Computed values

* Ni3TeP3Cl3 in R3, no. 146: PBE+D3(BJ) mean density of states in a window of roughly ±0.2 eV centred on EF 0.647 states/eV per atom
* Ga5Al3In2N10 in Pm, no. 6: DFT-PBEsol mixing energy relative to InAl4N5 and InGa4N5 in the R-3m structure 16.13 meV atom⁻¹
* Sn4Ni3Au in P2/m, no. 10: DFT-PBEsol calculated band gap 0.00 eV
* Zr3HfO8 in Pmm2, no. 25, Hf_{Zr}^0 defect (site 1 of 2), 24-atom cell: DFT-PBEsol average outward movement of the atoms coordinating the defect site -0.016 Å, greatest distance moved by any host atom 0.017 Å
* TiWGe2Si2 in F222: SevenNet-0 (machine-learned potential) bulk elastic modulus 168 GPa
* HfNbAl6 in C2/m, (010) surface, 7.8 Å film: DFT-r2SCAN mean density of states in a window of roughly ±0.2 eV centred on EF 0.526 states/eV per atom
* AlNaGe(100) surface in P4/nmm, no. 129, 12.4 Å film: DFT-r2SCAN electron affinity 3.19 eV
* GeSiN2O in Cm, neutral Si vacancy, under -2.25% of biaxial strain in the (100) plane (on the ordered crystal's own axes), 30-atom cell: LAK calculated largest energy gap near the Fermi level 2.548 eV, calculated gap between the highest occupied and lowest unoccupied levels 0.368 eV